First-principles data

At the DFT-HSE06 level, Cu2AlBSe4 (space group I-4, no. 82) shows a calculated Eg (direct) of 2.64 eV and a bandgap calculated with spin–orbit coupling (SOC) of 2.61 eV.
At the r2SCAN+rVV10 level, V2Te3 (space group C2/m, no. 12) shows a B/G of 1.60, a longitudinal wave speed cL of 3.90 km/s, a speed of sound (transverse waves) of 2.28 km/s, an average sound velocity of 2.52 km/s, a ΘD of 259 K and a glass limit of κ_lat of 0.56 W/m·K.
At the DFT-r2SCAN level, FeRh12Pt3 (space group P4/mmm, no. 123) shows a ρλ figure of merit along the worst transport axis of 7.96 ×10⁻¹⁶ Ω m² and a spin polarization P of the electric current of 4 %.
According to DFT-r2SCAN, La2WMoC3 (space group Cm, no. 8) has an imaginary part of the interband dielectric function at 0.5 eV of 51, an imaginary part of the interband dielectric function at 0.75 eV of 40, an imaginary part of the interband dielectric function at 1 eV of 29, an imaginary part of the interband dielectric function at 1.25 eV of 28, an imaginary part of the interband dielectric function at 1.5 eV of 23 and an imaginary part of the interband dielectric function at 2 eV of 14.
According to r2SCAN+rVV10, C18H10S2 (space group P21/c, no. 14) has a b-axis hole mass mh,b of 7.5 m_e and a hole mass 20° off the ab-plane normal of 44 m_e.
At the DFT-r2SCAN level, Cu4In3Sn (space group Pmm2, no. 25) shows a main component Vzz of the EFG tensor at Sn of 5.87 ×10²¹ V/m² and a η of the EFG at Sn of 0.74.
According to r2SCAN+rVV10, C9H16ClCuNO8 (space group P-1, no. 2) has an elastic stiffness constant C11 of 66.8 GPa, an elastic stiffness constant C12 of 21.8 GPa, an elastic stiffness constant C13 of 13.7 GPa, an elastic stiffness constant C22 of 30.8 GPa, an elastic stiffness constant C23 of 16.4 GPa and an elastic stiffness constant C33 of 31.9 GPa.
According to DFT-HSE06, NaPmS2 (space group R-3m, no. 166) (remark: 4f levels left out) has a calculated energy band gap of 3.1 eV.
At the r2SCAN + SOC level, Rb4KTl3Br8 (space group R-3m, no. 166) shows a VB spin splitting of 0.00 meV, an α (VB spin splitting) of 0.00 eV Å, a CB spin splitting of 0.00 meV and a conduction-band spin-splitting coefficient α of 0.00 eV Å.
According to DFT-r2SCAN, Ba8MgAu4 (space group C2/m, no. 12) has a nearest-neighbour spacing d(Au–Au) of 3.20 Å, a shortest Ba–Au bond length of 3.25 Å and a shortest Ba–Mg bond length of 3.89 Å.
At the DFT-r2SCAN level, MgIr2Al3 (space group Cmmm, no. 65) shows a ρλ figure of merit along the worst transport axis of 14.6 ×10⁻¹⁶ Ω m².
According to DFT-r2SCAN, Cs2RbZnF6 (space group Fm-3m) has a real part of the relative permittivity at 633 nm of 2.2 and an ε2 at 633 nm of 0.02.
According to DFT-r2SCAN, FeCo5Al4 (space group P4/mmm, no. 123) has an on-site magnetic moment m_Fe of 3.04 μB.
According to DFT-r2SCAN, Pd4Pt4Te (space group I4/mmm, no. 139) has an imaginary part of the interband dielectric function at 0.5 eV of 121, an imaginary part of the interband dielectric function at 0.75 eV of 104, an imaginary part of the interband dielectric function at 1 eV of 73, an imaginary part of the interband dielectric function at 1.25 eV of 54, an imaginary part of the interband dielectric function at 1.5 eV of 41 and an imaginary part of the interband dielectric function at 2 eV of 24.
According to r2SCAN + SOC, PS2F (space group Pnna, no. 52) has a VB spin splitting of 0.00 meV, an α (VB spin splitting) of 0.00 eV Å, a CB spin splitting of 0.00 meV and a conduction-band spin-splitting coefficient α of 0.00 eV Å.
At the r2SCAN+rVV10 level, Tl2Ca3Cl8 (space group C2/m, no. 12) shows an electron DOS effective mass of 2.8 m_e, a 300 K effective density of conduction-band states NC of 1.2e+20 cm^-3, a CB1–CB2 separation of 0.03 eV, a hole effective mass mh* of 2.6 m_e, a density-of-states mass md* for holes of 5.0 m_e and a valence-band effective DOS at 300 K of 2.8e+20 cm^-3.
At the DFT-r2SCAN level, Sc6NbAl5 (space group Immm, no. 71) shows a per-atom electron population of the occupied Sc(3d) states of 1.9, a centroid of the occupied Sc 3d PDOS (EF = 0) of -1.47 eV, a per-atom electron population of the occupied Nb(4d) states of 4.5, a centroid of the occupied Nb 4d PDOS (EF = 0) of -1.10 eV, a per-atom electron population of the occupied Al(3p) states of 2.5 and a centroid of the occupied Al 3p PDOS (EF = 0) of -2.18 eV.
At the DFT-r2SCAN level, Y2NiPtGa4 (space group Amm2, no. 38) shows a density of states at the Fermi level with spin-orbit coupling of 0.36 per eV per atom.
At the DFT-r2SCAN level, YScNi2Al (space group Imm2, no. 44) shows an intraband plasma frequency of 3.86 eV, an rms electron group velocity at EF of 4.15 ×10⁵ m/s, a product of resistivity and mean free path of 14.6 ×10⁻¹⁶ Ω m², a plasma frequency along the direction where it is lowest of 2.43 eV, a largest intraband plasma frequency of 5.12 eV and a ρ × λ (best axis) of 9.67 ×10⁻¹⁶ Ω m².
According to DFT-r2SCAN, Ni2Rh (space group P21/m, no. 11) has a N(EF) of 0.96 per eV per atom.
At the DFT-r2SCAN level, Sn2Si2O7 (space group P-1) shows an elastic stiffness constant C45 of -5.3 GPa, an elastic stiffness constant C46 of -5.1 GPa and an elastic stiffness constant C56 of -0.1 GPa.
According to DFT-r2SCAN, CuNi2Te4 (space group Fd-3m, no. 227) has an intraband plasma frequency of 3.50 eV, an rms electron group velocity at EF of 4.67 ×10⁵ m/s and a product of resistivity and mean free path of 19.7 ×10⁻¹⁶ Ω m².
According to DFT-r2SCAN, LuNi4B (space group P6/mmm, no. 191) has a CIE L* of 83, a CIELAB a* of 0.00, a b* coordinate in CIELAB colour space of 2 and a CIELAB chroma C* of 2.
At the DFT-r2SCAN level, K3NaW2O8 (space group C2/c, no. 15) shows a cohesive energy with SOC of 5.32 eV atom⁻¹.